DFT results

Crystal  Space group  System  Method  Remark  Result  measured
rhombohedral germanium telluride  -  (11-20)-oriented surface, 6.2 Å thin film  HSE06@PBE  -  IP 4.9 eV  -
Ta2NbC3  P-3m1  -  MACE-MPA-0 (machine-learned potential)  -  mean atomic volume 11 Å3/atom  -
TiRu2NbO8  Cmmm  neutral H interstitial, 24-atom cell, from the pure elements  MACE-MPA-0 (machine-learned potential)  -  defect formation energy -0.7 eV  -
Mg2SnS3  Immm  neutral S vacancy defect (VS) (site 2 of 2), 30-atom supercell, elemental reference states  GGA-PBE  doubtful: it includes the strain energy of another functional's geometry  defect formation energy 2.9 eV  -
GeSi3  P2/m  neutral Si vacancy (next to 4 Si), 32-atom cell, Ge-rich  GGA-PBE  -  defect formation energy 3.5 eV  -
SnHfGeSiO8  Pmmm  -  GGA-PBEsol  doubtful: it includes the strain energy of another functional's geometry  mixing enthalpy with respect to Pmmm SnGe2SiO8 and Pmmm SnHf2SiO8 55.48 meV per atom  -
ordered Mg0.2Cd0.4Zn0.4Te  R3m  -  HSE  -  calculated minimum direct band gap 1.708 eV  -
ZrNbC2  R-3m  (11-20)-oriented surface, 9.6 Å thin film  GGA-PBEsol  -  nearest-neighbor distance averaged over all atoms 2.168 Å; film thickness (nucleus to nucleus) 7.941 Å; minimum atomic pair distance r_min 2.065 Å  -
SnPtS2Se2  P2/m  ultrathin sheet, number of layers: 2  r²SCAN+D3(BJ)  -  nearest-neighbor distance averaged over all atoms 2.465 Å; distance between the outermost atomic planes 8.651 Å; mean interlayer d-spacing 5.776 Å  -
ordered Sn0.5Ge0.5O2  Cmmm  (010)-oriented surface, 13.3 Å thin film  PBE+D3  -  IP 7.4 eV  -
rutile WO2  P42/mnm  (001) surface, 4.0 Å film  GGA-PBE  doubtful: it includes the strain energy of another functional's geometry  specific surface energy 1.7 J/m^2  -
AlSb (aluminum antimonide)  R-3m  -  LDA  doubtful: it includes the strain energy of another functional's geometry  E_form 0.2 eV atom⁻¹  AlSb (zincblende, F-43m): formation enthalpy = -50.2 kJ/mol (300 K)
Ta3B4  Immm  F substituting for B (9-fold site), 1 in 20  r²SCAN  -  a-axis lattice constant 3.155 Å; lattice parameter b 3.276 Å; unit-cell parameter c 14.14 Å; average of the 2 shortest interatomic distances from the doping site 2.161 Å; change in cell volume per atom 1.382 %  -
ordered GaTe0.5S0.5  R3m  ultrathin sheet, number of layers: 4  r²SCAN+D3(BJ)  doubtful  IP 5.7 eV  -
fcc lanthanum  -  (001)-oriented surface, 10.3 Å thin film  LDA  doubtful: it includes the strain energy of another functional's geometry  specific surface energy 0.9 J/m^2  -
ordered InSe0.5S0.5  R3m  ultrathin sheet, number of layers: 2  PET-OMAD-S+D3(BJ) (machine-learned potential)  -  cleavage energy Ecl 0.5 J/m^2  -
Ga2Al2Sb3As  R3m  (11-20) surface, 6.5 Å film  GGA-PBE  -  nearest-neighbor distance averaged over all atoms 2.606 Å; film thickness (nucleus to nucleus) 4.956 Å; minimum atomic pair distance r_min 2.448 Å  -
Mg3Zr3Tl2  Amm2  substitutional Nb impurity at the Zr site (NbZr) (site 1 of 2), 16.7% Nb doping  LAK  -  N(E) within ~0.4 eV of EF 0.577 states/eV per atom  -
ordered Sn0.25Si0.25Ge0.5  P-4m2  -  LDA  -  Debye temperature from elastic wave velocities 347.4 K  -
PbSnSeTe  R3m  neutral Te vacancy defect (VTe), 28 atoms per supercell  GGA-PBE  doubtful  M_tot per cell 0.161 Bohr magnetons; maximum local spin moment 0.007 Bohr magnetons  -
TaMoSe4  P-6m2  substitutional Bi impurity at the Se site (BiSe) (next to 3 Mo), on 1 of 16 sublattice sites  rev-vdW-DF2  doubtful: it includes the strain energy of another functional's geometry  substitution energy 2.2 eV  -
BaCuRuAs2  I-4m2  substitutional La impurity at the Ba site (LaBa), on 1 of 5 sublattice sites  GGA-PBE  -  a-axis lattice constant 4.123 Å; unit-cell parameter c 12.46 Å; average of the 8 shortest interatomic distances from the doping site 3.362 Å; change in cell volume per atom -2.652 %  -
ordered GeSe0.5S0.5  -  ultrathin sheet  SevenNet-l3i5 (machine-learned potential)  -  Γ-point frequency of the computational cell's topmost phonon branch 265.1 cm⁻¹; mixing enthalpy ΔH_mix with respect to GeSe and GeS in the same 2D structure 0.868 meV per atom  -
ZrHO  F-43m  -  GGA-PBEsol  doubtful: it includes the strain energy of another functional's geometry  mixing enthalpy with respect to Fm-3m ZrH2 and Fm-3m ZrO2 224.1 meV per atom  -